Simulation summary

## InGaZnO<sub>4</sub> in a low-density amorphous state at 4.75 g/cm³, O atom (bonded to 3 In and 1 Zn at 2.04 to 2.31 Å), defect-free, melt-quenched sample 7
r2SCAN with semicore states results
remark: such values missed their lab check; a learned potential made the glass
¹⁷O quadrupolar coupling constant C_Q: 4.49 MHz

## In-Ga-Zn oxide (amorphous, 5:1:3 metal atomic ratio), O atom (bonded to 2 In and 2 Zn; 3.02 Å from the defect) at an O vacancy holding one H (charge -1; as H on metal; the missing O was bonded to 3 In and 1 Zn; nearest metals In at 1.9 Å, Zn at 2.3 Å, In at 2.3 Å, In at 2.5 Å and In at 3.7 Å)
r2SCAN results
remark: such values missed their lab check; a learned potential made the glass; it may ionize in a larger cell; metals trap two of the electrons, and in HSE06 such forms are almost never as stable as charge +1
¹⁷O quadrupolar coupling constant C_Q: 1.96 MHz
asymmetry parameter η of the electric field gradient tensor: 0.55